Simulation summary

r²SCAN gives Sn2GeSiO8 (Pmmm) (remark: doubtful: it includes the strain energy of another functional's geometry) a formation energy of -2.03 eV/atom. r²SCAN+rVV10 gives a sheet of GeBiSbTe₄ (R3m) (1L) (remark: doubtful) an ionization potential of 4.90 eV. GGA-PBE predicts that the (11-20) surface of ScAuGa (P63mc) (4.4 Å film) has a mean distance to the nearest neighbour of 2.789 Å, a distance between the film's outermost nuclei of 2.724 Å and a shortest distance between two atoms of 2.760 Å. HSE06 gives the (110) surface plane of zinc blende AlP (d_slab = 7.8 Å) a theoretical smallest direct gap of 2.566 eV. Experimentally, bulk AlP (F-43m) has a smallest direct gap of 3.56 eV (300 K). r²SCAN gives Pb₃NiP₄ (I4̄2m) a density of states within about 0.2 eV of the Fermi level of 0.254 states/eV per atom. GGA-PBEsol gives the (001) surface plane of CrB-type CaSi (d_slab = 9.7 Å) a surface energy of 0.90 J/m2. PBE+D3(BJ) gives the point defect Bi_Se (site 2 of 3) in ordered InSe₀.₇₅S₀.₂₅ (P3m1) (8.33% Bi doping) a lattice constant a of 3.978 Å, a lattice constant c of 16.85 Å, a mean distance from the doped site to its 3 nearest neighbours of 2.927 Å and a change in volume per atom of 1.543 %. SevenNet-0 (machine-learned potential) gives Cd3F2Br3Cl (Fmm2) a formation energy of -1.29 eV/atom. PET-MAD-S 1.6 (machine-learned potential) predicts that Cd₂AsCl (P3m1) has a bulk modulus of 32 GPa. GGA-PBE gives BaGeF₆ (R3̄m) a lattice constant a of 7.497 Å, a lattice constant c of 7.219 Å, a density of 4.592 g/cm³, a mean distance to the nearest neighbour of 1.964 Å and a shortest distance between two atoms of 1.835 Å. Experimentally, it has a = 7.3, c = 7.11 Å (BaSiF6 type) and a density of 4.56 g/cm³. GGA-PBEsol gives the (001) surface plane of C49 TiSi₂ (d_slab = 8.9 Å) a surface energy of 1.91 J/m2. GGA-PBEsol gives the (101̄0) surface plane of LiSbTe₂ (P3̄m1) (d_slab = 11.1 Å) an electron affinity of 4.23 eV. r²SCAN gives Al₅Ga₃Sb₃As₅ (Cm) a density of 4.467 g/cm³, a mean distance to the nearest neighbour of 2.504 Å, a lattice constant a of 14.37 Å, a lattice constant b of 8.287 Å, a lattice constant c of 7.181 Å and a β of the conventional cell of 109.5 °. GGA-PBEsol gives the (112̄0) surface plane of CdPbTe₂ (R3̄m) (d_slab = 6.5 Å) an ionization potential of 4.53 eV. GGA-PBE gives the neutral point defect V_O (site 4 of 4) in WHfO₅ (Pmma) (28 atoms per supercell) (remark: doubtful) a net spin moment of the cell of 0.166 μB and a largest spin moment on one atom of 0.033 μB. r²SCAN gives the point defect P_Se (site 2 of 2) in Cd₃Se₂Te (P3m1) (25% P doping) a lattice constant a of 4.362 Å, a lattice constant c of 10.99 Å, a mean distance from the doped site to its 4 nearest neighbours of 2.576 Å and a change in volume per atom of -2.350 %. GGA-PBEsol predicts that VYO₄ (I4₁/amd) has a lattice constant a of 7.108 Å, a lattice constant c of 6.246 Å, a density of 4.290 g/cm³, a mean distance to the nearest neighbour of 1.806 Å and a mean distance from V to its 4 nearest neighbours of 1.710 Å. Measurements on it find a = 7.105, c = 6.29 Å (wakefieldite) and a density of 4.22 g/cm³ (298 K). GGA-PBE gives the (110) surface of ZnO (F-43m) (8.2 Å film) an electron affinity of 4.74 eV. In the lab, ZnO (P63mc) shows an electron affinity of 4.35 eV (approximate). LDA gives the (0001) surface of α-quartz SiO2 (P3221) (12.7 Å film) (remark: doubtful: it includes the strain energy of another functional's geometry) a surface energy of 2.59 J/m2. Experiment gives SiO2 (quartz, P3121) a mean surface energy of 0.78 J/m² (powder). GGA-PBEsol gives the (001) surface plane of beta-Co (d_slab = 19.1 Å) a surface energy of 2.94 J/m2. Experiment gives Co (Fm-3m) a mean surface energy of 2.282 J/m² (high temperature, near melting point). AM05+U predicts that the point defect Ca_Li in CoSr₂LiN₂ (P4₂/mnm) (substitution level 1/4) (remark: doubtful: the moment doesn't fit the electron count, so bands are partly filled on this k-mesh) has a net spin moment of the cell of 7.873 μB and a largest spin moment on one atom of 1.889 μB. r²SCAN+D3(BJ) predicts that a sheet of MoTeSe (C2/m) (2 layers) has an ionization potential of 5.07 eV. LDA predicts that ordered LiMg₀.₇₅Cd₀.₂₅ (R3̄m) has a bulk modulus of 32 GPa. GGA-PBEsol predicts that ordered AlAs₀.₁₂₅P₀.₈₇₅ (P3m1) has a density of 2.538 g/cm³, a mean distance to the nearest neighbour of 2.372 Å, a lattice constant a of 7.759 Å, a lattice constant c of 6.368 Å, a mean distance from As to its 4 nearest neighbours of 2.436 Å and a mean distance from P to its 4 nearest neighbours of 2.372 Å.